Relaxed structures from a DFT study of interstitial Si at the C core of the basal 90° Shockley partial in SiC (P63mc)

They can include metastable forms and reference structures, such as a clean host or a free molecule. Learned potentials proposed many of the starting structures, and made any amorphous part.

The defect in the dipole's cell (C448Si449, charge -1, net moment 1 μB), relaxed in r2SCAN:
897
Lattice="19.5304 -20.1947 -1.4829 17.7455 20.1947 1.5496 0 0 12.3107" pbc="T T T"
C 6.961 -2.989 -0.093
Si 5.274 -2.247 -0.083
C 19.084 -17.973 -0.007
Si 20.878 -17.348 -0.003
C 20.972 -15.454 0.013
C 15.684 -15.423 0.003
Si 17.455 -14.803 0.01
Si 22.764 -14.829 0.019
C 17.497 -12.909 0.023
C 22.81 -12.924 0.034
Si 15.735 -12.278 0.021
Si 21.038 -12.289 0.031
Si 26.385 -12.32 0.048
C 10.43 -10.4 0.025
C 15.74 -10.399 0.031
C 21.055 -10.395 0.042
Si 13.968 -9.78 0.028
Si 19.276 -9.764 0.039
C 8.652 -7.926 0.015
C 13.954 -7.904 0.037
C 19.261 -7.869 0.049
Si 10.425 -7.33 0.04
Si 15.714 -7.267 0.044
C 31.807 -5.325 0.037
Si 6.914 -4.857 -0.036
Si 28.182 -4.571 0.04
C 33.723 -2.819 0.015
C 28.172 -2.599 0.015
Si 10.463 -2.407 0.026
Si 31.956 -2.15 0.001
C 26.399 -10.403 0.053
Si 24.621 -9.75 0.05
C 24.62 -7.836 0.059
C 29.97 -7.833 0.053
Si 21.033 -7.234 0.056
Si 26.403 -7.178 0.062
C 10.423 -5.462 0.059
C 15.675 -5.387 0.055
C 20.985 -5.345 0.068
C 26.389 -5.26 0.071
Si 12.189 -4.837 0.056
Si 17.425 -4.736 0.063
Si 22.754 -4.694 0.077
C 12.179 -2.973 0.082
C 17.333 -2.847 0.074
C 22.642 -2.802 0.097
Si 15.555 -2.229 0.07
Si 20.823 -2.189 0.087
Si 26.227 -2.066 0.108
C 15.391 -0.344 0.065
C 20.603 -0.306 0.098
Si 13.615 0.278 0.068
Si 18.811 0.318 0.083
Si 24.051 0.366 0.149
C 25.824 -0.222 0.232
C 10.413 -0.548 0.254
C 7.663 -0.591 1.447
C 29.632 -0.191 1.379
Si 4.673 0.288 1.433
Si 18.228 -17.335 1.534
C 18.321 -15.443 1.547
Si 14.827 -14.776 1.544
Si 7.772 -7.318 1.547
C 7.777 -5.436 1.54
C 4.409 -2.872 1.488
C 30.995 -2.764 1.549
Si 7.642 -2.466 1.504
Si 2.674 -2.217 1.485
Si 34.65 -2.189 1.549
Si 29.207 -2.04 1.524
C 2.864 -0.323 1.454
C 34.859 -0.296 1.521
Si 36.651 0.33 1.532
Si 31.403 0.383 1.472
C 4.903 2.177 1.47
C 31.581 2.276 1.523
Si 6.744 2.763 1.475
Si 33.347 2.881 1.536
Si 28.164 3.018 1.537
C 6.805 4.671 1.507
Si 8.617 5.277 1.545
C 8.631 7.209 1.546
C 12.204 9.766 1.548
Si 10.428 10.431 1.542
C 15.794 12.301 1.537
C 21.095 12.284 1.544
Si 17.576 12.925 1.537
Si 22.865 12.889 1.545
Si 12.237 12.968 1.533
C 17.631 14.817 1.522
C 22.894 14.765 1.529
Si 19.417 15.447 1.521
Si 14.088 15.479 1.517
C 19.527 17.343 1.5
Si 17.783 17.991 1.498
C 23.642 -15.474 1.556
Si 20.101 -14.815 1.553
C 14.855 -12.891 1.557
C 20.149 -12.916 1.567
C 25.483 -12.95 1.582
Si 13.09 -12.268 1.556
Si 18.381 -12.286 1.565
Si 23.708 -12.297 1.576
C 13.089 -10.398 1.566
C 18.392 -10.398 1.575
C 23.726 -10.394 1.586
Si 11.315 -9.792 1.565
Si 16.619 -9.77 1.573
Si 21.945 -9.758 1.584
Si 27.291 -9.753 1.594
C 11.308 -7.922 1.573
C 16.601 -7.883 1.583
C 21.935 -7.856 1.594
C 27.297 -7.825 1.598
Si 13.075 -7.305 1.579
Si 18.366 -7.249 1.59
Si 23.714 -7.211 1.599
Si 29.078 -7.173 1.59
C 13.057 -5.441 1.592
C 18.319 -5.364 1.602
C 23.676 -5.315 1.612
C 29.092 -5.24 1.581
Si 9.536 -4.839 1.577
Si 14.799 -4.769 1.6
Si 20.077 -4.718 1.61
Si 30.92 -4.662 1.573
Si 25.454 -4.644 1.618
C 9.516 -2.9 1.598
C 14.742 -2.883 1.614
C 19.97 -2.828 1.625
C 25.361 -2.749 1.644
Si 12.99 -2.28 1.618
Si 18.172 -2.208 1.621
Si 23.504 -2.153 1.641
Si 9.343 -0.843 1.618
C 12.937 -0.39 1.639
C 17.982 -0.323 1.624
Si 16.187 0.297 1.629
Si 21.436 0.336 1.645
C 10.591 2.103 1.605
C 15.96 2.192 1.612
C 21.258 2.23 1.619
C 26.43 2.393 1.62
Si 12.37 2.807 1.605
Si 17.72 2.832 1.611
Si 22.997 2.877 1.622
C 12.259 4.687 1.579
C 17.624 4.723 1.592
C 22.927 4.766 1.598
C 28.178 4.875 1.551
Si 14.039 5.334 1.582
Si 19.388 5.363 1.593
Si 24.67 5.435 1.59
Si 29.946 5.453 1.552
C 13.997 7.237 1.566
C 19.343 7.257 1.577
C 24.647 7.311 1.577
C 29.954 7.327 1.565
Si 12.204 7.851 1.561
Si 17.561 7.874 1.572
Si 22.873 7.899 1.577
Si 28.181 7.93 1.566
C 17.549 9.766 1.557
C 22.859 9.776 1.566
Si 15.773 10.399 1.552
Si 21.088 10.396 1.559
Si 26.401 10.397 1.57
C 23.221 -0.279 1.677
Si 11.266 0.302 1.717
Si 26.637 0.535 1.807
Si 28.813 0.545 2.887
C 5.391 -0.349 3.031
C 32.233 -0.265 3.02
Si 7.171 0.244 3.02
Si 2.014 0.317 3.005
C 7.605 2.109 3.014
C 2.212 2.208 3.018
Si 4.023 2.824 3.019
Si 5.916 5.33 3.049
C 16.875 17.356 3.04
C 19.084 -17.974 3.073
Si 20.877 -17.348 3.079
C 20.973 -15.454 3.091
C 15.684 -15.423 3.08
Si 17.455 -14.803 3.087
Si 22.764 -14.828 3.098
C 17.498 -12.909 3.101
C 22.811 -12.924 3.112
Si 15.735 -12.277 3.099
Si 21.039 -12.289 3.109
Si 26.384 -12.32 3.127
C 10.43 -10.399 3.1
C 15.74 -10.398 3.109
C 21.055 -10.395 3.119
C 26.399 -10.403 3.13
Si 13.968 -9.779 3.109
Si 19.276 -9.764 3.117
Si 24.62 -9.751 3.128
C 8.652 -7.921 3.087
C 13.954 -7.903 3.12
C 19.26 -7.87 3.128
C 24.62 -7.836 3.136
C 29.97 -7.835 3.13
Si 10.421 -7.314 3.102
Si 15.714 -7.268 3.125
Si 21.033 -7.234 3.134
Si 26.403 -7.179 3.139
C 10.415 -5.436 3.109
C 15.675 -5.392 3.139
C 20.985 -5.345 3.148
C 26.389 -5.26 3.149
C 31.807 -5.326 3.114
Si 6.909 -4.845 3.096
Si 12.188 -4.828 3.128
Si 17.424 -4.737 3.146
Si 28.182 -4.571 3.118
C 6.943 -2.979 3.098
C 12.182 -2.972 3.14
C 33.724 -2.819 3.092
C 28.173 -2.599 3.092
Si 5.245 -2.246 3.056
Si 31.957 -2.15 3.078
C 10.34 -0.549 3.078
Si 34.018 0.346 3.056
C 34.194 2.238 3.074
C 29.006 2.402 3.06
Si 9.508 2.677 3.097
Si 30.759 2.942 3.066
C 9.508 4.61 3.088
C 14.939 4.694 3.126
C 20.283 4.738 3.135
C 25.549 4.838 3.13
C 30.81 4.821 3.087
Si 11.312 5.271 3.114
Si 16.714 5.343 3.129
Si 22.038 5.383 3.134
Si 27.303 5.471 3.097
C 11.305 7.2 3.099
C 16.671 7.243 3.112
C 22 7.273 3.118
C 27.297 7.337 3.104
Si 9.527 7.853 3.087
Si 14.883 7.859 3.109
Si 20.222 7.882 3.114
Si 25.523 7.922 3.113
C 9.535 9.777 3.081
C 14.879 9.76 3.093
C 20.207 9.767 3.1
C 25.515 9.79 3.108
Si 13.101 10.405 3.086
Si 18.436 10.398 3.094
Si 23.742 10.399 3.102
C 13.122 12.318 3.073
C 18.452 12.295 3.079
C 23.744 12.28 3.089
Si 14.912 12.936 3.072
Si 20.226 12.916 3.08
C 14.965 14.832 3.058
C 20.276 14.806 3.065
Si 22.053 15.423 3.065
Si 16.763 15.458 3.058
Si 22.753 -4.694 3.156
C 17.333 -2.849 3.16
C 22.641 -2.803 3.176
Si 10.478 -2.389 3.209
Si 15.551 -2.233 3.171
Si 20.822 -2.189 3.169
Si 26.227 -2.066 3.186
C 15.391 -0.35 3.181
C 20.601 -0.306 3.182
Si 18.806 0.316 3.172
Si 24.052 0.366 3.226
C 13.258 2.135 3.157
C 18.62 2.21 3.153
C 23.87 2.261 3.165
Si 15.033 2.799 3.153
Si 20.37 2.849 3.154
Si 25.575 2.968 3.157
C 25.824 -0.222 3.308
Si 13.581 0.231 3.254
C 7.995 -0.411 4.502
C 29.634 -0.192 4.455
Si 31.404 0.383 4.548
Si 18.227 -17.335 4.613
C 23.639 -15.467 4.64
C 18.32 -15.442 4.625
Si 14.827 -14.776 4.621
Si 20.1 -14.813 4.632
C 14.855 -12.891 4.635
C 20.149 -12.915 4.645
Si 13.089 -12.267 4.634
Si 18.381 -12.285 4.642
C 13.087 -10.397 4.644
Si 11.313 -9.788 4.638
C 11.302 -7.916 4.64
Si 7.774 -7.329 4.627
C 7.789 -5.466 4.619
C 4.379 -2.882 4.589
C 30.995 -2.764 4.626
Si 7.856 -2.296 4.593
Si 2.655 -2.217 4.579
Si 34.649 -2.189 4.627
Si 29.208 -2.04 4.601
C 2.816 -0.321 4.563
C 34.858 -0.296 4.6
Si 4.597 0.302 4.564
Si 36.649 0.329 4.615
C 4.881 2.187 4.568
C 31.581 2.276 4.6
Si 6.725 2.782 4.574
Si 33.348 2.881 4.613
Si 28.164 3.019 4.614
C 6.796 4.681 4.594
C 28.179 4.875 4.628
Si 8.612 5.274 4.628
Si 29.946 5.453 4.629
C 8.63 7.207 4.625
C 13.981 7.211 4.644
C 29.953 7.328 4.642
Si 12.198 7.846 4.637
Si 17.558 7.871 4.649
Si 28.18 7.931 4.643
C 12.203 9.763 4.625
C 17.548 9.764 4.634
C 22.859 9.778 4.641
Si 10.427 10.429 4.619
Si 15.772 10.398 4.628
Si 21.088 10.397 4.636
Si 26.401 10.4 4.644
C 15.793 12.3 4.614
C 21.095 12.284 4.622
Si 17.575 12.925 4.614
Si 22.865 12.891 4.626
Si 12.237 12.967 4.61
C 17.63 14.817 4.6
C 22.891 14.767 4.615
Si 19.415 15.447 4.601
Si 14.088 15.479 4.594
C 19.525 17.344 4.581
Si 17.78 17.99 4.576
C 17.963 19.886 4.555
C 25.482 -12.945 4.664
Si 23.708 -12.295 4.656
C 18.392 -10.398 4.653
C 23.726 -10.392 4.664
Si 16.618 -9.769 4.652
Si 21.945 -9.757 4.661
Si 27.291 -9.753 4.672
C 16.6 -7.882 4.664
C 21.935 -7.856 4.672
C 27.297 -7.825 4.676
Si 13.067 -7.294 4.659
Si 18.365 -7.248 4.67
Si 23.714 -7.211 4.677
Si 29.078 -7.174 4.668
C 13.04 -5.426 4.677
C 18.317 -5.364 4.684
C 23.677 -5.315 4.69
C 29.092 -5.241 4.658
Si 9.545 -4.849 4.66
Si 14.787 -4.764 4.681
Si 20.076 -4.718 4.69
Si 30.92 -4.662 4.65
Si 25.455 -4.644 4.695
C 9.564 -2.98 4.683
C 14.711 -2.895 4.698
C 19.966 -2.827 4.707
C 25.362 -2.748 4.722
Si 12.942 -2.247 4.71
Si 18.166 -2.208 4.705
Si 23.505 -2.153 4.719
C 12.744 -0.45 4.72
C 17.973 -0.323 4.718
Si 9.841 0.167 4.734
Si 16.167 0.292 4.729
Si 21.439 0.336 4.723
C 10.34 2.032 4.674
C 15.955 2.188 4.693
C 21.26 2.23 4.696
C 26.43 2.393 4.697
Si 12.244 2.651 4.68
Si 17.714 2.829 4.689
Si 22.998 2.877 4.699
C 12.203 4.603 4.655
C 17.621 4.72 4.67
C 22.927 4.766 4.675
Si 14.001 5.29 4.659
Si 19.386 5.362 4.67
Si 24.671 5.435 4.667
C 19.341 7.256 4.654
C 24.647 7.311 4.654
Si 22.873 7.9 4.653
C 23.224 -0.279 4.755
Si 26.639 0.535 4.883
Si 7.228 0.234 6.025
Si 28.814 0.545 5.963
Si 6.924 -4.835 6.143
C 6.984 -2.966 6.11
Si 5.28 -2.255 6.116
C 5.438 -0.357 6.085
C 32.232 -0.265 6.098
Si 1.997 0.321 6.104
Si 34.016 0.346 6.134
C 7.59 2.119 6.125
C 2.205 2.212 6.105
C 29.006 2.402 6.137
Si 4.016 2.834 6.111
Si 30.759 2.942 6.143
Si 5.914 5.337 6.137
Si 14.912 12.936 6.149
C 14.965 14.832 6.136
C 20.269 14.802 6.145
Si 16.762 15.458 6.136
C 16.874 17.356 6.12
C 19.08 -17.971 6.153
Si 20.873 -17.342 6.16
C 15.684 -15.423 6.158
C 20.97 -15.449 6.171
Si 17.455 -14.803 6.165
Si 22.762 -14.822 6.18
C 17.497 -12.909 6.178
C 22.81 -12.92 6.192
Si 15.734 -12.277 6.176
Si 21.038 -12.287 6.187
Si 26.384 -12.317 6.209
C 10.431 -10.401 6.175
C 15.738 -10.398 6.187
C 21.054 -10.394 6.197
C 26.399 -10.402 6.209
Si 13.966 -9.777 6.185
Si 19.276 -9.764 6.195
Si 24.62 -9.75 6.206
C 8.652 -7.935 6.166
C 13.95 -7.9 6.196
C 19.261 -7.869 6.206
C 24.62 -7.835 6.214
C 29.97 -7.834 6.207
Si 10.421 -7.329 6.18
Si 15.71 -7.265 6.204
Si 21.033 -7.234 6.212
Si 26.403 -7.178 6.217
C 10.411 -5.472 6.191
C 15.666 -5.387 6.221
C 20.985 -5.345 6.226
C 26.39 -5.26 6.226
C 31.807 -5.326 6.192
Si 12.151 -4.799 6.211
Si 17.415 -4.733 6.224
Si 22.754 -4.694 6.233
Si 28.182 -4.571 6.195
C 12.091 -2.919 6.235
C 17.312 -2.843 6.24
C 33.723 -2.819 6.17
C 28.174 -2.599 6.17
Si 15.518 -2.222 6.237
Si 20.823 -2.188 6.246
Si 31.956 -2.15 6.156
Si 13.423 0.233 6.236
Si 18.811 0.319 6.249
C 13.231 2.135 6.223
C 18.622 2.212 6.229
C 34.194 2.238 6.152
C 23.872 2.262 6.242
Si 9.476 2.686 6.21
Si 15.012 2.792 6.217
Si 20.371 2.851 6.231
Si 25.576 2.968 6.234
C 9.501 4.616 6.188
C 14.931 4.689 6.201
C 20.284 4.739 6.212
C 25.549 4.838 6.207
C 30.81 4.821 6.165
Si 11.307 5.265 6.187
Si 16.708 5.34 6.201
Si 22.039 5.384 6.21
Si 27.303 5.47 6.175
C 11.304 7.198 6.175
C 16.669 7.241 6.188
C 22 7.273 6.194
C 27.297 7.337 6.181
Si 9.527 7.852 6.166
Si 14.879 7.855 6.179
Si 20.222 7.882 6.19
Si 25.524 7.922 6.189
C 9.535 9.776 6.159
C 14.878 9.758 6.166
C 20.207 9.768 6.176
C 25.515 9.789 6.183
Si 13.101 10.404 6.161
Si 18.435 10.397 6.17
Si 23.741 10.397 6.179
C 13.121 12.317 6.15
C 18.451 12.293 6.156
C 23.744 12.275 6.167
Si 20.224 12.914 6.158
Si 22.043 15.419 6.151
C 22.642 -2.802 6.254
Si 10.327 -2.353 6.284
Si 26.229 -2.066 6.263
C 15.304 -0.341 6.268
C 20.605 -0.305 6.26
Si 24.055 0.366 6.303
C 25.828 -0.222 6.386
C 9.759 -0.552 6.58
C 8.217 -0.556 7.35
C 29.633 -0.192 7.533
Si 7.865 -2.384 7.635
C 2.852 -0.321 7.639
Si 4.656 0.298 7.628
Si 31.403 0.383 7.626
C 4.889 2.189 7.649
C 17.952 19.887 7.646
Si 18.224 -17.333 7.691
C 23.64 -15.466 7.718
C 18.319 -15.441 7.703
Si 14.827 -14.776 7.699
Si 20.098 -14.811 7.71
C 14.855 -12.892 7.712
C 20.147 -12.914 7.723
C 25.483 -12.947 7.745
Si 13.09 -12.269 7.711
Si 18.38 -12.285 7.72
Si 23.708 -12.295 7.735
C 13.088 -10.4 7.72
C 18.391 -10.397 7.731
C 23.726 -10.392 7.742
Si 11.315 -9.794 7.716
Si 16.618 -9.769 7.729
Si 21.945 -9.757 7.739
C 11.305 -7.927 7.72
C 16.6 -7.882 7.74
C 21.936 -7.856 7.749
Si 7.768 -7.338 7.7
Si 13.063 -7.292 7.732
Si 18.365 -7.248 7.746
Si 29.079 -7.173 7.745
C 7.779 -5.48 7.688
C 13.03 -5.419 7.747
C 29.092 -5.24 7.736
Si 9.546 -4.896 7.742
Si 30.92 -4.662 7.728
C 4.403 -2.883 7.655
C 30.995 -2.764 7.704
Si 2.674 -2.218 7.652
Si 34.645 -2.189 7.707
Si 29.207 -2.041 7.679
C 34.852 -0.295 7.681
Si 36.64 0.331 7.697
C 31.581 2.276 7.677
Si 6.731 2.784 7.66
Si 33.347 2.881 7.691
Si 28.165 3.018 7.692
C 6.798 4.685 7.681
C 12.235 4.658 7.733
C 17.621 4.723 7.744
C 28.179 4.875 7.706
Si 8.613 5.283 7.717
Si 14.02 5.317 7.734
Si 19.386 5.363 7.745
Si 24.671 5.435 7.744
Si 29.946 5.453 7.706
C 8.63 7.213 7.708
C 13.99 7.227 7.722
C 19.342 7.257 7.73
C 24.647 7.31 7.73
C 29.954 7.326 7.72
Si 12.201 7.849 7.712
Si 17.559 7.872 7.724
Si 22.874 7.899 7.73
Si 28.182 7.93 7.72
C 12.203 9.765 7.701
C 17.548 9.764 7.71
C 22.859 9.774 7.718
Si 10.427 10.43 7.697
Si 15.772 10.397 7.703
Si 21.089 10.397 7.713
Si 26.401 10.393 7.722
C 15.793 12.3 7.69
C 21.097 12.285 7.699
Si 17.574 12.924 7.692
Si 22.868 12.892 7.703
Si 12.237 12.968 7.687
C 17.628 14.816 7.679
C 22.899 14.768 7.689
Si 19.412 15.445 7.682
Si 14.087 15.479 7.672
C 19.516 17.341 7.669
Si 17.774 17.991 7.661
Si 27.291 -9.751 7.75
C 27.297 -7.824 7.753
Si 23.714 -7.211 7.755
C 18.316 -5.362 7.759
C 23.677 -5.315 7.768
Si 14.77 -4.754 7.754
Si 20.075 -4.717 7.766
Si 25.455 -4.644 7.773
C 9.553 -3.067 7.79
C 14.673 -2.863 7.773
C 19.964 -2.826 7.781
C 25.363 -2.748 7.799
Si 12.885 -2.26 7.781
Si 18.163 -2.204 7.774
Si 23.507 -2.153 7.796
C 12.581 -0.385 7.834
C 17.967 -0.319 7.783
C 23.227 -0.279 7.832
Si 16.157 0.301 7.775
Si 21.444 0.338 7.799
C 10.497 2.093 7.765
C 15.953 2.195 7.759
C 21.262 2.231 7.773
C 26.43 2.393 7.775
Si 12.308 2.753 7.751
Si 17.714 2.833 7.759
Si 22.999 2.878 7.776
C 22.928 4.766 7.752
Si 10.698 0.202 7.949
Si 26.638 0.535 7.962
Si 7.474 0.206 8.995
Si 28.813 0.545 9.041
C 5.581 -0.359 9.105
C 19.08 -17.971 9.229
Si 20.873 -17.343 9.234
C 20.969 -15.45 9.248
C 15.683 -15.423 9.236
Si 17.454 -14.802 9.243
C 8.652 -7.94 9.242
Si 6.928 -4.846 9.215
C 6.999 -2.975 9.188
C 33.721 -2.819 9.249
C 28.173 -2.599 9.248
Si 5.31 -2.252 9.174
Si 31.955 -2.15 9.235
C 32.229 -0.265 9.177
Si 2.008 0.323 9.169
Si 34.012 0.347 9.214
C 7.671 2.104 9.169
C 2.208 2.215 9.181
C 34.191 2.239 9.23
C 29.006 2.402 9.215
Si 4.021 2.835 9.183
Si 30.759 2.942 9.221
C 30.81 4.82 9.242
Si 5.916 5.334 9.217
Si 9.529 7.857 9.246
C 9.536 9.78 9.237
C 14.88 9.764 9.245
Si 13.101 10.407 9.239
Si 18.436 10.398 9.247
C 13.121 12.318 9.228
C 18.451 12.294 9.233
C 23.74 12.267 9.244
Si 14.911 12.936 9.227
Si 20.227 12.914 9.235
C 14.964 14.832 9.214
C 20.275 14.802 9.222
Si 22.052 15.419 9.224
Si 16.76 15.458 9.215
C 16.868 17.355 9.2
Si 22.761 -14.825 9.256
C 17.497 -12.909 9.256
C 22.809 -12.922 9.269
Si 15.734 -12.277 9.254
Si 21.037 -12.287 9.265
Si 26.386 -12.318 9.285
C 10.432 -10.402 9.256
C 15.738 -10.398 9.264
C 21.054 -10.394 9.275
C 26.4 -10.402 9.287
Si 13.966 -9.778 9.261
Si 19.276 -9.763 9.272
Si 24.621 -9.75 9.284
C 13.949 -7.901 9.269
C 19.261 -7.869 9.282
C 24.621 -7.835 9.292
C 29.97 -7.832 9.286
Si 10.425 -7.345 9.262
Si 15.709 -7.263 9.277
Si 21.033 -7.234 9.289
Si 26.403 -7.178 9.295
C 10.42 -5.495 9.278
C 15.665 -5.381 9.289
C 20.986 -5.345 9.301
C 26.39 -5.26 9.304
C 31.806 -5.325 9.27
Si 12.156 -4.816 9.29
Si 17.416 -4.733 9.296
Si 22.754 -4.694 9.31
Si 28.182 -4.571 9.273
C 12.102 -2.933 9.323
C 17.314 -2.842 9.308
C 22.643 -2.802 9.33
Si 10.336 -2.391 9.345
Si 15.525 -2.223 9.302
Si 20.824 -2.188 9.32
Si 26.228 -2.066 9.341
C 15.319 -0.338 9.31
C 20.607 -0.305 9.331
Si 13.501 0.273 9.316
Si 18.815 0.321 9.314
C 13.269 2.167 9.294
C 18.623 2.215 9.301
C 23.871 2.262 9.32
Si 9.551 2.686 9.278
Si 15.042 2.814 9.292
Si 20.373 2.852 9.306
Si 25.576 2.969 9.312
C 9.525 4.619 9.264
C 14.945 4.706 9.278
C 20.284 4.74 9.288
C 25.549 4.838 9.285
Si 11.322 5.287 9.266
Si 16.718 5.349 9.279
Si 22.039 5.384 9.287
Si 27.304 5.47 9.252
C 11.309 7.21 9.255
C 16.674 7.248 9.266
C 22 7.273 9.271
C 27.298 7.337 9.258
Si 14.886 7.864 9.258
Si 20.223 7.883 9.267
Si 25.523 7.919 9.267
C 20.208 9.768 9.254
C 25.514 9.784 9.261
Si 23.74 10.392 9.256
Si 24.054 0.366 9.381
C 25.827 -0.222 9.464
C 9.939 -0.562 9.646
C 8.299 -0.551 10.443
C 29.63 -0.191 10.611
Si 4.697 0.297 10.645
C 4.397 -2.881 10.708
Si 7.896 -2.379 10.699
Si 2.674 -2.216 10.713
C 2.877 -0.32 10.685
Si 31.401 0.383 10.705
C 4.914 2.184 10.707
Si 6.769 2.754 10.716
C 19.519 17.341 10.737
Si 17.777 17.991 10.734
C 17.959 19.888 10.718
Si 18.225 -17.334 10.768
C 23.643 -15.474 10.789
C 18.319 -15.442 10.781
Si 14.827 -14.776 10.777
Si 20.099 -14.812 10.787
C 25.483 -12.95 10.816
C 14.855 -12.891 10.79
C 20.147 -12.915 10.801
Si 13.09 -12.269 10.789
Si 18.38 -12.285 10.798
Si 23.708 -12.297 10.81
C 13.088 -10.399 10.798
C 18.391 -10.397 10.808
C 23.727 -10.393 10.819
Si 11.315 -9.794 10.799
Si 16.618 -9.769 10.805
Si 21.945 -9.757 10.817
Si 27.292 -9.751 10.828
C 11.305 -7.925 10.808
C 16.6 -7.881 10.814
C 21.936 -7.856 10.827
C 27.297 -7.824 10.831
Si 7.77 -7.343 10.775
Si 13.069 -7.301 10.809
Si 18.365 -7.248 10.821
Si 23.714 -7.211 10.832
Si 29.079 -7.173 10.824
C 7.785 -5.486 10.763
C 13.043 -5.433 10.82
C 18.318 -5.363 10.832
C 23.677 -5.315 10.845
C 29.092 -5.24 10.814
Si 9.552 -4.906 10.816
Si 14.784 -4.761 10.83
Si 20.077 -4.718 10.841
Si 30.919 -4.662 10.806
C 14.708 -2.871 10.845
C 30.994 -2.764 10.783
Si 12.941 -2.264 10.845
Si 18.17 -2.206 10.845
Si 34.648 -2.189 10.784
Si 29.206 -2.04 10.757
C 17.98 -0.321 10.846
C 34.855 -0.295 10.757
Si 16.186 0.304 10.835
Si 36.645 0.331 10.77
C 10.554 2.086 10.838
C 15.967 2.199 10.834
C 31.58 2.276 10.756
Si 12.344 2.776 10.831
Si 17.725 2.836 10.837
Si 33.346 2.881 10.77
Si 28.164 3.018 10.77
C 6.813 4.665 10.751
C 12.251 4.673 10.811
C 17.627 4.726 10.822
C 22.927 4.766 10.83
C 28.178 4.875 10.784
Si 8.625 5.275 10.79
Si 14.034 5.33 10.813
Si 19.39 5.365 10.823
Si 24.671 5.434 10.823
Si 29.946 5.452 10.785
C 8.633 7.209 10.785
C 13.996 7.236 10.8
C 19.344 7.259 10.808
C 24.647 7.31 10.81
C 29.954 7.326 10.798
Si 12.205 7.856 10.792
Si 17.562 7.876 10.802
Si 22.873 7.898 10.809
Si 28.182 7.929 10.799
C 12.205 9.769 10.78
C 17.549 9.767 10.788
C 22.858 9.773 10.797
Si 10.428 10.432 10.775
Si 15.773 10.4 10.782
Si 21.088 10.396 10.791
Si 26.4 10.389 10.799
C 15.793 12.302 10.768
C 21.097 12.283 10.777
Si 17.575 12.924 10.769
Si 22.868 12.889 10.779
Si 12.237 12.968 10.765
C 17.629 14.816 10.756
C 22.902 14.765 10.765
Si 19.414 15.445 10.755
Si 14.087 15.479 10.75
Si 25.455 -4.644 10.85
C 9.574 -3.075 10.865
C 19.968 -2.827 10.854
C 25.362 -2.748 10.877
Si 23.506 -2.153 10.873
C 12.726 -0.374 10.875
C 23.224 -0.279 10.909
Si 21.44 0.337 10.875
C 21.259 2.231 10.85
C 26.43 2.393 10.854
Si 22.998 2.877 10.854
Si 10.897 0.204 10.985
Si 26.636 0.535 11.042
Si 7.401 0.201 12.104
Si 28.812 0.545 12.121
C 5.524 -0.358 12.152
Si 2.025 0.319 12.23
C 2.214 2.21 12.249
Si 4.028 2.824 12.247
C 32.23 -0.265 12.254
Si 34.014 0.346 12.29
C 7.686 2.083 12.259
C 34.192 2.238 12.308
C 29.006 2.402 12.293
Si 9.585 2.665 12.346
Si 30.759 2.942 12.299
C 9.533 4.607 12.337
C 30.81 4.821 12.321
Si 5.918 5.328 12.284
Si 11.328 5.29 12.343
Si 27.303 5.47 12.33
C 11.31 7.211 12.331
C 16.677 7.25 12.344
C 27.297 7.337 12.337
Si 9.529 7.858 12.322
Si 14.889 7.869 12.337
Si 20.223 7.882 12.346
Si 25.524 7.92 12.346
C 9.536 9.78 12.314
C 14.881 9.766 12.324
C 20.207 9.768 12.332
C 25.515 9.787 12.342
Si 13.102 10.408 12.318
Si 18.436 10.398 12.326
Si 23.74 10.392 12.335
C 13.121 12.319 12.306
C 18.451 12.294 12.311
C 23.741 12.268 12.322
Si 14.912 12.937 12.305
Si 20.226 12.914 12.312
C 14.965 14.832 12.292
C 20.274 14.802 12.297
Si 22.049 15.42 12.292
Si 16.762 15.458 12.291
C 16.873 17.355 12.275
C 13.291 2.17 12.375
C 18.621 2.213 12.383
C 23.87 2.262 12.398
Si 15.06 2.82 12.374
Si 20.371 2.851 12.386
Si 25.575 2.968 12.39
C 14.953 4.711 12.357
C 20.284 4.74 12.367
C 25.549 4.838 12.363
Si 16.724 5.352 12.358
Si 22.039 5.384 12.367
C 22 7.273 12.351
C 17.97 19.887 13.787
